MnSrSeO6 (space group P312) / r2SCAN+U / net magnetization: 0.00 Bohr magnetons per atom
C15 Mg2Th / r2SCAN meta-GGA / net magnetization: 0.00 Bohr magnetons per atom
La8GeSb5 (space group I-4) / r2SCAN+rVV10 / net magnetization: 0.00 Bohr magnetons per atom
FeZn (space group P4/nmm) / r2SCAN meta-GGA / net magnetization: 0.00 Bohr magnetons per atom
GeF4 (space group I-43m) / r2SCAN+rVV10 / net magnetization: 0.00 Bohr magnetons per atom
TiBa2S4 (space group Pnma) / r2SCAN+rVV10 / net magnetization: 0.00 Bohr magnetons per atom
farringtonite Mg3P2O8 / r2SCAN meta-GGA / net magnetization: 0.00 Bohr magnetons per atom
Fe4Ni15Si (space group P4/mmm) / r2SCAN meta-GGA (remark: the magnetic order is undecided) / net magnetization: 1.11 Bohr magnetons per atom
MnFe2Co3 (space group P4/mmm) / DFT (PBEsol) / net magnetization: 2.26 Bohr magnetons per atom
GdFe2 (space group Fd-3m) / DFT (PBEsol) / net magnetization: 1.37 Bohr magnetons per atom [measured: saturation moment per atom = 1.12 μB (C15)]
Ga3Fe3Mn2 (space group C2/m) / r2SCAN meta-GGA / net magnetization: 0.00 Bohr magnetons per atom
Sn2Lu2O7 (space group Fd-3m) / r2SCAN meta-GGA / net magnetization: 0.00 Bohr magnetons per atom
Mn4YP2 (space group P42/mnm) / r2SCAN meta-GGA / net magnetization: 0.00 Bohr magnetons per atom
Mg2Si5N8 (space group Cc) / r2SCAN meta-GGA / net magnetization: 0.00 Bohr magnetons per atom
Sc2SiSe (space group Cmcm) / r2SCAN+rVV10 / net magnetization: 0.00 Bohr magnetons per atom
InAsTe3 (space group P21/m) / optB86b-vdW / net magnetization: 0.00 Bohr magnetons per atom
Co4MgScB4 (space group P4/mmm) / r2SCAN meta-GGA / net magnetization: 0.00 Bohr magnetons per atom
Ir5Mn3 (space group Cmmm) / r2SCAN meta-GGA / net magnetization: 0.26 Bohr magnetons per atom
SnCoZr (space group P-62m) / r2SCAN meta-GGA / net magnetization: 0.00 Bohr magnetons per atom
RuYB2 (space group Pnma) / r2SCAN meta-GGA / net magnetization: 0.00 Bohr magnetons per atom
stannite CuZn2InS4 (space group I-42m) / r2SCAN meta-GGA / net magnetization: 0.00 Bohr magnetons per atom
ordered Ba1.5Sr0.5NF (space group Cm) / r2SCAN meta-GGA / net magnetization: 0.00 Bohr magnetons per atom
MnGa (space group I41/amd) / DFT (PBEsol) / net magnetization: 1.40 Bohr magnetons per atom
β'-Mo9O26 / r2SCAN+U (remark: the magnetic order is undecided) / net magnetization: 0.00 Bohr magnetons per atom
pyrochlore V2Y2O7 / r2SCAN+U / net magnetization: 0.18 Bohr magnetons per atom
Zr2N2S (space group P63/mmc) / r2SCAN+rVV10 / net magnetization: 0.00 Bohr magnetons per atom
Ag3SrSi (space group P4/nmm) / DFT (PBEsol) / net magnetization: 0.00 Bohr magnetons per atom
WMgYNaO6 (space group P21) / r2SCAN meta-GGA / net magnetization: 0.00 Bohr magnetons per atom
wolframite-type NiMoO4 (space group P2/c) / HSE06 hybrid DFT / net magnetization: 0.00 Bohr magnetons per atom
Ni5O8 (space group R-3m) / HSE06 hybrid DFT / net magnetization: 0.00 Bohr magnetons per atom
layered Ti3Li2O7 / r2SCAN meta-GGA / net magnetization: 0.00 Bohr magnetons per atom
CuCo6Y12 (space group Im-3) / r2SCAN meta-GGA / net magnetization: 0.13 Bohr magnetons per atom